DFT-LDA predicts that NiCoO2 (R-3m) (+3.6% biaxial strain in the (0001) plane) has a lowest zone-centre optic mode frequency (negative when imaginary) of 182.9 cm-1.
PET-OMat-S (machine-learned potential) gives C4 Nb2 Ta1 Ti1 (Pmm2, no. 25) a Voigt–Reuss–Hill shear modulus of 170.4 GPa, an aggregate Young's modulus Y (VRH) of 427.2 GPa, a polycrystalline Poisson's ratio ν (Hill average) of 0.253, a polycrystalline longitudinal elastic wave velocity v_l of 7.720 km/s, an aggregate shear-wave velocity V_S of 4.438 km/s and a Debye temperature Θ_D from the average sound velocity of 657.9 K.
LDA+SOC predicts that Fr2 H3 K1 (I4/mmm, no. 139) has a ΔE_f of -0.22 eV/atom.
HSE12s gives Co2TiSi2 (I4/mmm) a calculated bandgap of 0.00 eV.